{"formula": "LaCr2P2", "sg": "I4/mmm", "case": "(101) surface, 3.6 Å thick film", "xc": "DFT (PBEsol)", "mean distance to the nearest neighbour [Å]": 2.393, "distance between the film's outermost nuclei [Å]": 2.471, "shortest distance between two atoms [Å]": 2.263}
{"formula": "Be12Au", "sg": "I4/mmm", "case": "Cu incorporated on the Au sublattice (Cu_Au), 1/4 substitution", "xc": "SevenNet-l3i5 (machine-learned potential)", "substitution energy [eV]": -0.07}
{"formula": "Pt2Au2Cu3", "sg": "P-1", "xc": "EAM (force field)", "lowest optical phonon at the zone centre (negative if imaginary) [cm⁻¹]": 65.97}
{"formula": "TiVInC", "sg": "P-3m1", "case": "Sn incorporated on the In sublattice (Sn_In), 1/8 substitution", "xc": "DFT-LDA", "remark": "doubtful: it includes the strain energy of another functional's geometry", "substitution energy [eV]": -0.04}
{"formula": "Ni8AgCu4Sn3", "sg": "Pmmm", "xc": "HISS", "density of states within about 0.4 eV of the Fermi level [states/eV per atom]": 0.259}
{"formula": "Nb5Al", "sg": "Cmmm", "case": "(010) surface, 20.4 Å thick film", "xc": "BEEF-vdW", "work function [eV]": 4.90}
{"formula": "ordered Mg0.5Zn0.5Se", "sg": "Pmc21", "case": "P incorporated on the Se sublattice (P_Se) (site 2 of 2), 1/16 substitution", "xc": "DFT-LDA", "remark": "doubtful: it includes the strain energy of another functional's geometry", "substitution energy [eV]": 2.63}
{"formula": "Ti2Ta2Co", "sg": "I4/mmm", "case": "neutral Co-on-Ta antisite, 25-atom cell", "xc": "BEEF-vdW", "spin polarisation near the Fermi level [%]": 0.10, "largest spin moment on one atom [μB]": 0.624}